- LaRh6Si3Sb (P-6m2), substitutional germanium on the silicon site (Ge_Si), 1 in 9: GGA-PBEsol electronic DOS in a window of about ±0.4 eV centered on the Fermi energy 0.414 states/eV per atom
- Yb3Si5 (P31m), substitutional gallium on the silicon site (Ga_Si) (3-fold site), 1 in 15: HSE electronic DOS in a window of about ±0.4 eV centered on the Fermi energy 0.398 states/eV per atom
- Zr5N2 (P-1), substitutional titanium on the zirconium site (Ti_Zr) (site 2 of 3), 1 in 20: HSE electronic DOS in a window of about ±0.4 eV centered on the Fermi energy 0.452 states/eV per atom
- Pt3NiCuAl7 (Amm2): HSEsol electronic DOS in a window of about ±0.4 eV centered on the Fermi energy 0.279 states/eV per atom
- CoAlO4 (Cmmm): GGA-PBEsol electronic DOS in a window of about ±0.4 eV centered on the Fermi energy 0.572 states/eV per atom, degree of spin polarisation around E_F -34.57 %, G_Hill 103.3 GPa, Young's modulus (Voigt–Reuss–Hill average) 267.7 GPa, largest single-site spin moment (m_max) 0.870 Bohr magnetons, Poisson's ratio (Voigt–Reuss–Hill average) 0.295
- ScRhAu2 (P4/mmm): HSE electronic DOS in a window of about ±0.4 eV centered on the Fermi energy 0.135 states/eV per atom
- MoPt6Pd (P4/mmm): GGA-PBEsol electronic DOS in a window of about ±0.4 eV centered on the Fermi energy 0.966 states/eV per atom
- TiV2 (Fd-3m), neutral vanadium-site vacancy (v_V), 24-atom cell: optB88-vdW electronic DOS in a window of about ±0.4 eV centered on the Fermi energy 1.582 states/eV per atom
- TaSnS2Se2 (P-3m1): TM electronic DOS in a window of about ±0.4 eV centered on the Fermi energy 0.297 states/eV per atom
- Hf5ZrC3N3 (Amm2): LDA electronic DOS in a window of about ±0.4 eV centered on the Fermi energy 0.225 states/eV per atom
- Ca6Ag5PdAl9 (P-1), middle pair: GGA-PBEsol electronic DOS in a window of about ±0.4 eV centered on the Fermi energy 0.476 states/eV per atom
- Ba2IrO6 (P63mc), substitutional iron on the iridium site (Fe_Ir), 1 in 4: r²SCAN electronic DOS in a window of about ±0.4 eV centered on the Fermi energy 0.503 states/eV per atom, degree of spin polarisation around E_F -6.87 %, net μ_spin per cell 6.897 Bohr magnetons, largest single-site spin moment (m_max) 2.193 Bohr magnetons
- Mo3Cr (Pm-3n), substitutional cobalt on the chromium site (Co_Cr), 1 in 8: GGA-PBEsol electronic DOS in a window of about ±0.4 eV centered on the Fermi energy 0.817 states/eV per atom
- TaMoS3Te (Pm), N substituting for S (site 1 of 6), 1 in 12: r²SCAN electronic DOS in a window of about ±0.4 eV centered on the Fermi energy 0.381 states/eV per atom
- NbW2Mo (F-43m), substitutional tantalum on the tungsten site (Ta_W) (next to 4 Mo and 4 W), 1 in 16: r²SCAN+SOC (remark: doubtful) electronic DOS in a window of about ±0.4 eV centered on the Fermi energy 0.470 states/eV per atom
- NiAs-type TiSe (P63/mmc): r²SCAN+rVV10 electronic DOS in a window of about ±0.4 eV centered on the Fermi energy 0.639 states/eV per atom
- Hf4CrN5 (R-3m): GGA-PBEsol electronic DOS in a window of about ±0.4 eV centered on the Fermi energy 0.298 states/eV per atom, degree of spin polarisation around E_F -12.04 %, largest single-site spin moment (m_max) 1.794 Bohr magnetons
- MgCu5 (F-43m), neutral Cu vacancy (6-fold site), 48-atom cell: LDA electronic DOS in a window of about ±0.4 eV centered on the Fermi energy 0.347 states/eV per atom
- Pa3P4 (I-43d), neutral protactinium-site vacancy (V_Pa), 28-atom cell: GGA-PBEsol electronic DOS in a window of about ±0.4 eV centered on the Fermi energy 1.106 states/eV per atom
- MgRu2Ge2 (P4/mbm): r²SCAN+D3(BJ)-ATM electronic DOS in a window of about ±0.4 eV centered on the Fermi energy 0.351 states/eV per atom
- Ca3Pt3Cu (Cmcm): optPBE-vdW electronic DOS in a window of about ±0.4 eV centered on the Fermi energy 0.409 states/eV per atom
- W3P2N (P-62c): mBEEF electronic DOS in a window of about ±0.4 eV centered on the Fermi energy 0.473 states/eV per atom
- Nb6PtAg (Pm-3), Au substituting for Ag, 1 in 4: SG4 electronic DOS in a window of about ±0.4 eV centered on the Fermi energy 1.059 states/eV per atom
- Ti2InN (P63/mmc), Nb substituting for In, 1 in 8: MS1 electronic DOS in a window of about ±0.4 eV centered on the Fermi energy 0.526 states/eV per atom
- Mg3Au2Zn2 (Cmmm), neutral gold-site vacancy (V_Au), 28-atom cell: r²SCAN electronic DOS in a window of about ±0.4 eV centered on the Fermi energy 0.274 states/eV per atom
- ZrTi6N7 (I4/mmm), substitutional chlorine on the nitrogen site (Cl_N) (site 1 of 4), 14.3% Cl: r²SCAN electronic DOS in a window of about ±0.4 eV centered on the Fermi energy 0.436 states/eV per atom
- Hf4NbC2N3 (Cm), H substituting for C (site 1 of 2), 1 in 6: r²SCAN electronic DOS in a window of about ±0.4 eV centered on the Fermi energy 0.289 states/eV per atom
- TiNbV (P4/nmm), neutral vanadium-site vacancy (v_V), 24-atom cell: GGA-PBEsol electronic DOS in a window of about ±0.4 eV centered on the Fermi energy 1.459 states/eV per atom
- fluorite-type AuAl2, substitutional lithium on the aluminum site (Li_Al), 1 in 32: LDA (remark: doubtful) electronic DOS in a window of about ±0.4 eV centered on the Fermi energy 0.351 states/eV per atom
- Ca4Bi2Sb (I-42d), neutral antimony antisite on the bismuth site (Sb_Bi), 28-atom cell: HSE electronic DOS in a window of about ±0.4 eV centered on the Fermi energy 0.509 states/eV per atom
- Ca3HfPd4 (P4/mmm), neutral carbon in an interstitial position (C_i), 32-atom cell: HSE electronic DOS in a window of about ±0.4 eV centered on the Fermi energy 0.381 states/eV per atom
- Rh2In5 (C2/m), neutral indium-site vacancy (V_In) (14-fold site), 28-atom cell: r²SCAN+D3(BJ)-ATM electronic DOS in a window of about ±0.4 eV centered on the Fermi energy 0.321 states/eV per atom